First-principles data

rebonded SB steps on clean Si(001)-(2×1), reaction SiHCl3(g) → SiCl3* + H* (dissociative adsorption) at two neighbouring rebonded atoms at a step's foot (bare Si and bare Si), 4.73 nm² cell by RPBE//r2SCAN+rVV10 (remark: not checked against measurements; the steps were kept buckled, though a level form with spins is lower in some methods) -> adsorption energy prior to reaction, negative for binding 0.22 eV